First-principles data

Crystal & Space group & Method & Result \\
\hline
orthorhombic Li2PtH3 & No. 71 & r2SCAN & average volume per atom 9.2 Å³/atom \\
rhombohedral CaW2O6 & No. 155 & r2SCAN & average volume per atom 12.6 Å³/atom \\
Ba2AsCl & I41/amd & r2SCAN+rVV10 & maximum Brillouin figure of merit n⁷p²/(ρv) 3109 10⁻⁹ m² s/kg; pressure dependence of the mean index of refraction d⟨n⟩/dP 65.16 10⁻³ per GPa; largest stress-optical coefficient 35.73 per TPa; largest longitudinal-mode acousto-optic figure of merit 263.44 10⁻¹⁵ s³/kg \\
tetragonal Cu2BeSiSe4 & No. 121 & HSE06 & calculated VBM–CBM gap 1.71 eV \\